DFT results

Cs<sub>3</sub>La<sub>3</sub>Si<sub>2</sub>Cl<sub>4</sub> (space group Cc) | DFT (PBE) | average distance from the Cl site to its first coordination shell 3.143 Å
cesium rubidium chloride CsRbCl<sub>8</sub> (space group Pc) | DFT (PBE) | average distance from the Cl site to its first coordination shell 2.320 Å
Ti<sub>2</sub>P<sub>2</sub>As<sub>3</sub>Cl<sub>3</sub> (space group Cm) | PBE+D3(BJ) | average distance from the Cl site to its first coordination shell 2.700 Å
cesium mercury chloride Cs<sub>2</sub>HgCl<sub>4</sub> (space group P2<sub>1</sub>) | DFT (PBEsol) | average distance from the Cl site to its first coordination shell 2.498 Å